Compound	Space group	Functional	net magnetization [μB per atom]
K2Na2BeP2	R-3m	DFT-r2SCAN	0.0
NiSiSe	Pca2_1	r²SCAN+rVV10	0.0
RbTl3Br3Cl	Pm-3m	DFT-r2SCAN	0.0
BaCuAg	P-6m2	DFT-r2SCAN	0.0
HCl	P63/m	r²SCAN+D4	0.0
In4SnTeI4	I4	r²SCAN+rVV10	0.0
YbMgGaH	P4/nmm	DFT-PBE	0.0
TlSeCl	P2	r²SCAN+rVV10	0.0